bare Cu(111) surface, reaction MoO2(acac)2 → MoO(acac)2* + O* (MoO2(acac)2 = bis(acetylacetonato)dioxomolybdenum), 1.48 nm² supercell; r2SCAN+rVV10 (remark: this method missed its lab check on barriers; the path was followed in a higher electronic state); activation barrier from the adsorbed state 1.47 eV; transition-state energy referenced to the reactants at infinite separation -0.72 eV
non-crystalline HfO2 with 6.7 surface OH groups per square nanometer, reaction OH* + BuSH → SBu* + H2O (BuSH = butanethiol), 1.19 nm² supercell; ωB97M-V//r2SCAN+rVV10 (remark: r2SCAN+rVV10 missed its lab check on barriers; one patch of a glass that a learned potential made); activation barrier from the adsorbed state 0.77 eV; transition-state energy referenced to the reactants at infinite separation -0.39 eV
SiOCH, modeled as methylated amorphous SiO2 with 2.8 Si-CH3 and 1.4 OH per nm², reaction CCTBA → Co2(CO)5(C6H10)* + CO (CCTBA = dicobalt hexacarbonyl tert-butylacetylene), 1.45 nm² supercell; rev-vdW-DF2//r2SCAN+rVV10 (remark: r2SCAN+rVV10 missed its lab check on barriers; from a constrained structure, not a true saddle; one patch of a glass that a learned potential made; the slab may have a lower form); activation barrier from the adsorbed state 1.48 eV; transition-state energy referenced to the reactants at infinite separation 0.82 eV
Si(110), with one H on each top Si atom, reaction Si-H* + MoOCl4 → Si-Cl* + MoHOCl3, 1.25 nm² cell; HSE06-D3(BJ)//r2SCAN+rVV10 (remark: r2SCAN+rVV10 missed its lab check on barriers; an electron probably moves on adsorption; its electronic state is in doubt; the path was followed in a higher electronic state); activation barrier from the adsorbed state 1.27 eV